{"compound": "Co2 Cu1 Ta1", "space_group": "#225", "system": "Mn dopant on a Ta site, 1 in 8", "method": "DFT (PBEsol)", "density of states within about 0.4 eV of the Fermi level [states/eV per atom]": 0.672, "spin polarisation near the Fermi level [%]": 8.64, "net spin moment of the cell [μB]": 3.221, "largest spin moment on one atom [μB]": 2.753}